First-principles data

Task: estimate the rev-vdW-DF2 result for chd adsorbed on Ru(0001) precovered with 1.3 dmpd per nm² (1.59 nm² cell, chd: 1,3-cyclohexadiene, dmpd: 2,4-dimethylpentadienyl) (remark: this method missed its lab check on clean surfaces; the clean surface's cell may differ in width).
Answer: coverage-induced change in adsorption energy from the clean surface (positive if weaker) 0.35 eV

Task: estimate the r2SCAN+rVV10//rev-vdW-DF2 result for Ir(C2H4)2Cp adsorbed on Ir(211) precovered with 7.7 CO per nm² (1.82 nm² cell) (remark: the same calculation in rev-vdW-DF2 missed its lab check on clean surfaces; it binds differently on the clean surface).
Answer: coverage-induced change in adsorption energy from the clean surface (positive if weaker) 3.29 eV

Task: estimate the r2SCAN+rVV10//rev-vdW-DF2 result for CH3CH2OH(ads) on Rh(111) precovered with cyclopentadienyl (Cp) groups at 1.9 per nm² (1.57 nm² cell) (remark: the same calculation in rev-vdW-DF2 missed its lab check on clean surfaces; the slab's lower magnetic state isn't used; the clean surface's cell may differ in width; it binds differently on the clean surface).
Answer: coverage-induced change in adsorption energy from the clean surface (positive if weaker) 0.16 eV